crystal  case  theory  remark  result
Ge(100)-(2×1), with one H on each dimer atom  etch step (*Ge)2(*GeH)GeH + F2(g) → (*Ge)2(*GeH)GeF + HF(g) (F2 replacing H), 1.28 nm² cell  HSE06-D3(BJ)//r2SCAN+rVV10 with a CCSD(T) cluster correction  r2SCAN+rVV10 missed its lab check on barriers; a lower path may exist; for an etchant aimed at that atom, though a free one may go elsewhere; no saddle was found; the molecule's second half may instead land elsewhere or escape  max(E_later − E_earlier) over all pairs of states on the reaction pathway, desorption included 0.16 eV
H-covered 4H-SiC(0001) with one adatom bound to each topmost Si  etch step (*C)3Si• + Cl2(g) → (*C)3SiCl + Cl(g) (the dangling bond taking Cl from Cl2), simulation box with 0.98 nm² in-plane area  HSE06-D3(BJ)//r2SCAN+rVV10 with a ωB97M-V cluster correction  r2SCAN+rVV10 missed its lab check on barriers; its electronic state is in doubt; no saddle was found; on the hexagonally stacked one of this polytype's two terraces; semilocal DFT tends to lower or remove radicals' barriers  max(E_later − E_earlier) over all pairs of states on the reaction pathway, desorption included 0.16 eV
O diffusion into the Si/Ti-terminated Ti5Si3(0001) surface  O coverage 4.2 nm⁻² (2 per cell), least strongly bound atom, lowest-energy adsorption site → lowest-energy subsurface site (depth ≤ 2.15 Å), others stay on the surface  r2SCAN+rVV10 on rescaled rev-vdW-DF2 geometries  not checked against measurements; the slab may have a lower magnetic state; the saddle leads to a state with another adatom moved  overall energy barrier without zero-point correction 1.30 eV
wurtzite ZnO(10-10) with a hydroxylated surface: terminal OH 3.0 nm⁻², bridging OH 3.0 nm⁻², H2O 3.0 nm⁻²  reaction O-H* + SiH3(NiPr2) → O-SiH3* + HNiPr2 (first ligand exchange), slab model with a 1.34 nm² lateral cell  r2SCAN+rVV10  this method missed its lab check on barriers; a higher saddle may lie on the way; a lower path may exist; the path ends above the lowest product, and the step's own rise may be far lower; the saddle covers only a later part of the step; the saddle may be that of another motion  max(Ej − Ei) over all states i and later states j of the reaction path, including the desorbed state 0.85 eV
(101) face of α-cristobalite SiO2 carrying 4.9 Si–H per nm²  etch step (*O)3SiH + HF(g) + H2O(g) → (*O)2SiHF + *OH + H2O(g) (HF breaking the Si-O back bond, with H2O as the proton's relay), simulation box with 1.63 nm² in-plane area  RPBE//r2SCAN+rVV10  r2SCAN+rVV10 missed its lab check on barriers; a better way to the gas may need less  max(E_later − E_earlier) over all pairs of states on the reaction pathway, desorption included 1.15 eV
H out-diffusion at the Pt(111) surface  H overlayer of areal density 10.6 nm⁻² (5 atoms per cell), most weakly held atom rising from its optimal site 2.15 to 4.3 Å beneath the surface to its optimal site no more than 2.15 Å beneath it, remainder left adsorbed  RPBE on rescaled rev-vdW-DF2 geometries  not checked against measurements  overall energy barrier without zero-point correction 0.06 eV
inward hopping of P at the Si termination of PtSi(011)  lattice parameters b < a < c, 1.3 P atoms per nm², most stable surface site → most stable site 0–2.37 Å deep  RPBE on rescaled rev-vdW-DF2 geometries  not checked against measurements; the saddle leads to a state with a displaced host atom  overall energy barrier without zero-point correction 2.81 eV
hydroxylated monoclinic HfO2(-111), with 2.3 terminal OH and 2.3 bridging OH per nm²  reaction O-H* + ZrBr4 → O-ZrBr3* + HBr (first ligand exchange), 1.31 nm² cell  HSE06-D3(BJ)//r2SCAN+rVV10  r2SCAN+rVV10 missed its lab check on barriers; a barrierless path may exist; a higher saddle may lie on the way; a lower path may exist; other bonds change too; the path ends above the lowest product, and the step's own rise may be far lower  overall barrier Eb (biggest climb from any state to a downstream state, up to and including desorption) 1.88 eV
inward diffusion of O at hexagonal MoSi2(10-11) terminated by Si  O coverage 5.6 nm⁻² (4 per cell), least strongly bound atom, lowest-energy adsorption site → lowest-energy subsurface site (depth ≤ 2.15 Å), others stay on the surface  RPBE on rescaled rev-vdW-DF2 geometries  not checked against measurements; the saddle leads to a state with a displaced host atom  overall energy barrier without zero-point correction 2.15 eV
amorphous Si2N2O with 1.7 NH2, 3.4 OH and 3.4 NH per nm²  etch step (*O)SiF3 + HCl(g) → *OH + SiClF3(g) (HCl breaking the last Si-O back bond; once the site has reacted with 2 HF; the site also has a dative bond to *NH2), at the Si that starts bonded to F at 1.64, F at 1.64, F at 1.67, N at 1.75 and O at 1.77 Å, whose 1.77 Å bond breaks, 1.18 nm² cell  rev-vdW-DF2//r2SCAN+rVV10  r2SCAN+rVV10 missed its lab check on barriers; a higher saddle may lie on the way; a proton is already shared or passed in the adsorbed state; includes a rearrangement after desorption; its edge-sharing tetrahedra may be unusually reactive; one patch of a glass that a learned potential made; one site of one small amorphous model; other bonds change too; the reference surface relaxed to a lower form; the surface is metastable, as it has a lower form  max(E_later − E_earlier) over all pairs of states on the reaction pathway, desorption included 2.75 eV
hydroxylated α-Al2O3(0001) surface bearing 5.1 terminal OH and 5.1 bridging OH per nm²  reaction O-H* + GaMe3 → O-GaMe2* + CH4 (first ligand exchange), simulation box cross-sectional area: 1.37 nm2  RPBE//r2SCAN+rVV10  r2SCAN+rVV10 missed its lab check on barriers; includes a rearrangement after desorption  overall barrier Eb (biggest climb from any state to a downstream state, up to and including desorption) 1.04 eV
GaN (11-20) surface, otherwise clean  reaction NH3(g) + C2H5* → NH2* + C2H6(g) (exchange with a surface group; the molecule's H atom bonds to the surface group's C atom, and the rest of the molecule stays on the surface) at a surface Ga atom, next to an H-covered N atom, in-plane cell area 1.14 nm²  RPBE//r2SCAN+rVV10  not checked against measurements; the barrier may be largely the molecule's release from another site; the path ends above the lowest product, and the step's own rise may be far lower  max(Ej − Ei) over all states i and later states j of the reaction path, including the desorbed state 1.95 eV